First-principles data

formula & symmetry & theory & result \\
\hline
schaurteite (Ca$_{3}$Ge(SO$_{4}$)$_{2}$(OH)$_{6}$·3H$_{2}$O) & - & DFT (r2SCAN) & nearest-neighbour bond length d(H–O) 0.97 angstrom; nearest-neighbour bond length d(S–O) 1.47 angstrom; nearest-neighbour bond length d(Ge–O) 1.90 angstrom; nearest-neighbour bond length d(Ca–O) 2.34 angstrom \\
AsPdY & P6$_{3}$/mmc, No. 194 & DFT (r2SCAN) & nearest-neighbour bond length d(Pd–As) 2.48 angstrom; nearest-neighbour bond length d(Y–Pd) 3.11 angstrom \\
PdSbSn & P2$_{1}$/c, No. 14 & DFT (r2SCAN) & nearest-neighbour bond length d(Pd–Sn) 2.68 angstrom; nearest-neighbour bond length d(Pd–Sb) 2.70 angstrom \\
La$_{2}$Pd$_{3}$Si$_{4}$Zn & P$\bar{4}$m2, No. 115 & DFT (r2SCAN) & nearest-neighbour bond length d(Pd–Si) 2.45 angstrom; nearest-neighbour bond length d(Zn–Si) 2.53 angstrom; nearest-neighbour bond length d(La–Si) 3.24 angstrom \\